{"compound": "4H-silicon carbide", "space_group": "P63mc, no. 186", "system": "complex formed by a Ti-for-Si substitution and a Cl-for-C substitution (Ti(Si)–Cl(C)), 4H polytype, charge +2, spin 1/2, on the quasi-cubic site of C and the quasi-cubic site of Si, about Cs symmetry, nucleus: Si with 4 C at 1.82 to 1.91 Å, 3.23 Å from the atom with the most spin, mean of 2 alike", "method": "PBEsol on HSE06 geometries", "N↑ − N↓ in the atom's Voronoi cell [electrons]": 0.007}
{"compound": "HfZrO4", "space_group": "Pc", "system": "La on Hf's site next to La on Zr's site, polar orthorhombic phase, Hf and Zr in alternate (001) planes, charge -1, spin 1/2, about C1 symmetry, nucleus: La with 8 O at 2.22 to 3.00 Å, part of the defect, 6.36 Å from the atom with the most spin", "method": "DD-PBE0 on HSE06 geometries", "remark": "this charge is never the stable one; the defect's images may have set the spin's place", "N↑ − N↓ in the atom's Voronoi cell [electrons]": 0.000}
{"compound": "monoclinic hafnium oxide", "system": "complex formed by a Zr-for-Hf substitution and a N-for-O substitution (Zr(Hf)–N(O)), charge +2, spin 1/2, on the O site with 3 Hf at a mean 2.08 Å, about C1 symmetry, nucleus: Hf with 7 O at 2.03 to 2.26 Å, 3.1 Å from the atom with the most spin", "method": "PBEsol on HSE06 geometries", "N↑ − N↓ in the atom's Voronoi cell [electrons]": 0.012}
{"compound": "diamond cubic Si", "space_group": "Fd-3m", "system": "Zn on Si's site next to interstitial Cr, charge -1, spin 5/2, about C3v symmetry, nucleus: Si with 4 Si at 2.32 to 2.36 Å, 4.83 Å from the atom with the most spin, mean of 3 alike", "method": "DFT-HSE06", "N↑ − N↓ in the atom's Voronoi cell [electrons]": 0.018, "atomic s spin population ρs (PAW sphere) [electrons]": 0.004, "p-orbital spin population in the atom's PAW sphere [electrons]": 0.002, "d-orbital spin population in the atom's PAW sphere [electrons]": 0.002}